Simulation summary

a-In–Ga–Zn–O with cation ratio In:Ga:Zn = 1:3:6, In atom (bonded to 5 O; 3.93 Å from the defect) at an O vacancy holding one H (charge +1; as H on metal; the missing O was bonded to 1 Ga and 2 Zn; nearest metals Ga at 1.8 Å, Zn at 1.9 Å, Zn at 2.3 Å, Zn at 2.6 Å and Ga at 3.3 Å) by r²SCAN (remark: not checked against measurements; a learned potential made the glass; without the cell's charged background, about 0.2 eV higher per unit of positive charge; with the core hole its sign may differ) -> ΔE<sub>B</sub>(In 1s, initial state) with respect to the pristine-film In average 0.04 eV, initial-state ΔBE(In 1s) vs. the same atom without the defect 0.08 eV
H interstitial defect in amorphous InGaZnO<sub>4</sub>, cooling rate = 3 K/ps, q = -1, d(H–Ga) = 1.58 Å, d(H–Zn) = 2.01 Å, d<sub>min</sub>(H···O) = 2.41 Å by r²SCAN (remark: a learned potential made the glass; this method's wavenumbers just missed their lab check) -> highest hydrogen mode frequency, harmonic 1865 cm^-1, H Bader charge -0.42 e
amorphous In-Ga oxide (In:Ga = 1:2), O atom (neighbours Ga at 1.96 Å (which has 5 O), In at 2.11 Å (6 O), In at 2.11 Å (6 O); 3.52 Å from the defect) at an O vacancy holding one H (charge -1; as H on metal; the missing O was bonded to 2 In and 1 Ga; nearest metals Ga at 1.5 Å, In at 2.0 Å, In at 2.4 Å, Ga at 3.0 Å and Ga at 3.4 Å) by HSE06 on r2SCAN geometries (remark: such values missed their lab check; a learned potential made the glass; metals trap two of the electrons, and in HSE06 such forms are almost never as stable as charge +1) -> ¹⁷O quadrupole coupling C_Q (eQV_zz/h) 4.94 MHz, electric-field-gradient (EFG) asymmetry η 0.38
pristine ruthenium (0001) substrate, surface Ru atom (bonded to H and 9 Ru, and to C of the adsorbate; level with the adsorbate-free surface's top heavy atom; one of 3 alike) beside reacted GaEt3 (split into C2H5Ga (on Ru) and 2 × C2H5 (on Ru)), surface coverage 0.99 nm⁻² by RPBE ΔSCF on r2SCAN+rVV10 geometries (remark: its lab check passed, but had no case like this; other products may be lower) -> E<sub>B</sub>(Ru 3d5/2) (E<sub>F</sub> = 0, calibrated to one experimental line) 279.77 eV, Ru 3d5/2 BE shift from the substrate signal -0.22 eV
initially bare Si0.5Ge0.5(100), with buckled dimers (p(2×2)), after adsorbing 0.8 HF per nm², removal of one surface atom as SiF(g), in-plane supercell area: 1.23 nm2 by rev-vdW-DF2//r2SCAN+rVV10 (remark: not checked against measurements; an upper bound; one random arrangement of the alloy) -> E<sub>rem</sub>, lowest value among the sites found, any ligands sourced from the surface 4.93 eV
diamond cubic Si (Fd-3m), interstitial K, charge +1, no free-carrier scattering by PBEsol (partly with r2SCAN force constants) + T-matrix and Boltzmann transport (remark: the same calculation in r2SCAN missed its lab check on dopants that give free carriers) -> lattice thermal conductivity at 300 K for a defect concentration of 1 × 10¹⁷ cm⁻³ 131 W/m-K, κ<sub>ph</sub> (T = 300 K, n<sub>def</sub> = 1 × 10¹⁸ cm⁻³) 130 W/m-K, κ<sub>lat</sub>(300 K) at a defect concentration of 1×10¹⁹ cm⁻³ 118 W/m-K, κ<sub>latt</sub>(300 K) at a defect concentration of 1×10²⁰ cm⁻³ 76.4 W/m-K, κ<sub>L</sub> at 300 K with 1 × 10²¹ defects/cm³ 33.2 W/m-K
the aqueous oxidation of the Si-H bond of Si(SiH3)(OH)2-H (a cluster model of silicon) by H2O2, 3 further explicit waters, etchant at 1 mol/L, an alternative to the lowest path found, multistep oxidation by LC-ωPBE-D3(BJ)/SMD//B3LYP-D4 (remark: this method missed its lab check) -> activation free energy at 25 °C (largest rise from the reactants or any earlier minimum) 142.8 kJ mol⁻¹
CH<sub>2</sub>CO* dissociation to CH<sub>2</sub>C* + O* at the (111) surface of molybdenum by rev-vdW-DF2 (remark: this method missed its lab check) -> E<sub>a</sub> from the adsorbed reactant 0.41 eV, saddle-point energy with respect to the gaseous reactant -2.27 eV